formula & symmetry & theory & atomic volume [Å³/atom] \\
\hline
Co4Pd3Pt2 & C2/m & PET-OMat-S (machine-learned potential) & 14 \\